DFT results

the reaction Al(C2H5)2(Cp)* → Al(C2H5)(Cp)* + C2H5* on Al/Rh-terminated RhAl(110) by harmonic transition-state theory on RPBE//rev-vdW-DF2 (remark: an adsorbate's ring lies on the surface, and has nearly left its metal) => log10 of the forward rate constant in s⁻¹ (200 °C) 10.8, log10 of the forward rate constant in s⁻¹ (300 °C) 11.2, log10 of the forward rate constant in s⁻¹ (400 °C) 11.4, log10 of the backward rate constant in s⁻¹ (300 °C, per site at unit coverages) 6.7
the reaction Si3H8* → SiH3SiHSiH3* + H* on Si-terminated TaSi2(10-12) precovered with 7.9 Br per nm², 1.53 nm² cell by harmonic transition-state theory on RPBE//rev-vdW-DF2 (remark: the layer has a lower arrangement that the search missed; the surface itself rearranges; the layer rearranges into a higher form than its reference, and a lower one may exist; may include a further rebuilding of the surface; only an estimate, as no saddle converged) => log10 of the reaction probability per collision from the gas (300 °C, if the layer doesn't block it) -31.2
InGaZnO4 in non-crystalline form, one Ne atom, at one cell's bottleneck, in a ring of 2 Ga, 3 In, 1 Zn and 6 O atoms, centred 1.75 Å from the nearest atom of the undisturbed glass, closest contact Ne to O 2.27 Å by r2SCAN+rVV10 (remark: not checked against measurements; a learned potential made the glass; bonds of the glass change; a lower path may be missing) => barrier to permeation (highest point of the easiest path through the glass, relative to the free gas) 2.48 eV, barrier to diffusion (highest point of the easiest path through the glass, relative to the lowest site) 1.91 eV, zero-point correction to the barrier to permeation 0.04 eV
Si, substitutional B next to substitutional Al, total magnetization (μB): 1 for q = -1, 0 for q = -2 by HISS (remark: the pair isn't bound at some charges; such values missed their lab check) => vertical emission energy if radiative (electron capture at charge -1) 0.52 eV, vertical photoionization energy (electron release from charge -2) 0.96 eV, vertical emission energy if radiative (hole capture at charge -2) 0.45 eV, vertical photoionization energy (hole release from charge -1) 0.90 eV